Calculated properties

Ca3V2Si3O12 in P-1
functional: r2SCAN+U
elastic constant (C11): 257 GPa
elastic constant (C12): 102 GPa
elastic constant (C13): 112 GPa
elastic constant (C22): 259 GPa
elastic constant (C23): 107 GPa
elastic constant (C33): 248 GPa